Simulation summary

Q: What does DFT (r2SCAN) give for Pd2CuAs (space group Fm-3m)?
A: The plasma frequency is 6.02 eV, the rms Fermi velocity is 7.33 ×10⁵ m/s and the resistivity times mean free path is 9.98 ×10⁻¹⁶ Ω m².

Task: estimate the DFT (r2SCAN) result for La4Pd3Cu (space group Pmm2, No. 25).
Answer: plasma frequency 4.15 eV, rms Fermi velocity 4.49 ×10⁵ m/s, resistivity times mean free path 13.3 ×10⁻¹⁶ Ω m², lowest plasma frequency 3.48 eV, highest plasma frequency 4.85 eV and resistivity times mean free path along best axis 9.62 ×10⁻¹⁶ Ω m²